Computed values

Task: estimate the one-shot HSE06 on r²SCAN+rVV10 orbitals and geometries result for an unsupported w-GaN(10-10) film (P6_3mc, 6 cation layers) (2×1 cell, bare) (remark: this method missed its lab check; the k-mesh can miss a band edge).
Answer: ionisation energy (from the bulk band edge, mean of both faces) 6.60 eV

Task: estimate the r²SCAN+rVV10 result for a free-standing (111) film of 5 cation layers cut from monoclinic (P21/c) Hf0.5Zr0.5O2 (Hf and Zr in alternate planes, with 3 HCl taken up on each face per 49 Å² cell) (remark: not checked against measurements; sensitive to the arrangement of H; the k-mesh can miss a band edge).
Answer: ionisation energy (mean of both faces) 8.02 eV and electron affinity (mean of both faces) 4.61 eV

Q: What does r²SCAN+rVV10 give for an isolated slab with 6 metal-atom layers built from bulk antipolar Pbca HfO2 in the (001) orientation (indexed on a 10.0 × 5.2 × 5.0 Å cell, bare, doped with 2 Gd for Hf and 1 O vacancy per 52 Å² cell, dopants in the outermost cation layer) (remark: not checked against measurements; the k-mesh can miss a band edge; 4f levels left out)?
A: The ionisation energy (face near the dopants) is 5.30 eV, the ionisation energy (far face) is 7.08 eV, the electron affinity (face near the dopants) is 1.75 eV, the electron affinity (far face) is 3.53 eV and the computed band gap (counting any surface states) is 3.55 eV.

Task: estimate the HSE06 on r²SCAN+rVV10 geometries result for a polar o-phase (Pca21) ZrO2 (011) film with 8 layers of metal ions and vacuum on both sides (polar axis c, with 3 × (O replaced by NH) on each face per 38 Å² cell) (remark: not checked against measurements; sensitive to the arrangement of H; the k-mesh can miss a band edge).
Answer: ionisation energy (polarization's negative face) 5.15 eV and electron affinity (polarization's negative face) 1.35 eV

Task: estimate the HSE06 on r²SCAN+rVV10 geometries result for a suspended 4-cation-layer-thick TiO2 membrane cut parallel to the (101) plane of anatase (I41/amd) (2×1 cell, with 1 × (3 O replaced by 2 N) on each face per 39 Å² cell) (remark: not checked against measurements; the k-mesh can miss a band edge).
Answer: ionisation energy (mean of both faces) 6.85 eV, electron affinity (mean of both faces) 3.51 eV and computed band gap (counting any surface states) 3.34 eV

Task: estimate the one-shot HSE06 on r²SCAN+rVV10 orbitals and geometries result for a vacuum-separated ZrO2 (001) slab containing 6 cation layers and constructed from the monoclinic structure (space group P21/c) (2×1 cell, bare, doped with 1 Al for Zr and 1 interstitial H per 54 Å² cell, dopants in the middle layers) (remark: not checked against measurements; the k-mesh can miss a band edge).
Answer: ionisation energy (face with the higher vacuum level) 8.94 eV, ionisation energy (face with the lower vacuum level) 8.87 eV, electron affinity (face with the higher vacuum level) 3.48 eV, electron affinity (face with the lower vacuum level) 3.41 eV and computed band gap (counting any surface states) 5.46 eV

Q: What does one-shot HSE06 on r²SCAN+rVV10 orbitals and geometries give for an isolated slab with 6 metal-atom layers built from bulk antipolar Pbca HfO2 in the (010) orientation (indexed on a 10.0 × 5.2 × 5.0 Å cell, with 2 HF taken up on each face per 50 Å² cell) (remark: this method missed its lab check; sensitive to the arrangement of H; the k-mesh can miss a band edge)?
A: The ionisation energy (from the bulk band edge, mean of both faces) is 8.61 eV.